We ran r2SCAN+D3(BJ) on stibnite Sb2S3 and found that its average electron effective mass is 0.41 m0.
When Au2PdSn (I-4m2) is calculated with r2SCAN+SOC, the calculated energy band gap is 0.00 eV.
We ran HSE06 on O substituting for N (site 1 of 3) in InGa6N7 (R3) (1 in 14) and found that its calculated largest gap near E_F is 2.050 eV and its calculated E_gap (HOMO-LUMO) is 0.000 eV.
When Ru2Pt3(10-11) surface (R-3m) (d_slab = 4.7 Å) is calculated with HSE06 (remark: doubtful: it includes the strain energy of another functional's geometry), the surface energy σ is 2.38 J m-2.